DFT results

- Ta3CuAl2C (space group Fd-3m): r2SCAN Ta 5d PDOS at EF (states/eV/Ta atom) 0.53, Cu 3d PDOS at EF (states/eV/Cu atom) 0.15, Al 3p PDOS at EF (states/eV/Al atom) 0.16, C 2p PDOS at EF (states/eV/C atom) 0.10
- HfRh9Sc2 (space group P4/mmm): r2SCAN number of 3d electrons per scandium atom in filled states 1.8, occupied Sc 3d band center relative to the Fermi level -2.53 eV, number of 5d electrons per hafnium atom in filled states 2.8, occupied Hf 5d band center relative to the Fermi level -3.06 eV, number of 4d electrons per rhodium atom in filled states 8.3, occupied Rh 4d band center relative to the Fermi level -2.57 eV
- C9H4N3OSTl (space group P21/c): HSE06 theoretical energy band gap 2.88 eV
- CuSiF6·4H2O (space group P21/c): r2SCAN+rVV10 shifted to the HSE06 gap long-wavelength refractive index 1.42, high-frequency dielectric constant 2.01, refractive index at a wavelength of 589 nm 1.42, long-wavelength birefringence 0.011, birefringence at 589 nm 0.011, Abbe number Vd 110
- Ag3Bi8S13 (space group C2/m): r2SCAN+rVV10 volume per atom 24.0 Å³/atom
- Cu2PdAlSe4 (space group I-42m): r2SCAN wavelength of the dip in R(λ) 530 nm, dip reflectivity R_dip 6 %
- Mg2Ni2RuZn5 (space group P4/mbm): r2SCAN electric field gradient Vzz at Mg 2.38 ×10²¹ V/m², Mg quadrupolar asymmetry parameter ηQ 0.92, magnitude of the Mg quadrupole coupling constant 11.5 MHz, highest pure quadrupole resonance frequency of magnesium 3.07 MHz, electric field gradient Vzz at Ni -1.89 ×10²¹ V/m², Ni quadrupolar asymmetry parameter ηQ 0.63
- Ge2HoNi2 (space group I4/mmm): r2SCAN modulus of rigidity 54.1 GPa, E 143 GPa, Poisson's ratio 0.32, density ρ 9.04 g/cm³, B 133 GPa, universal elastic anisotropy index 0.20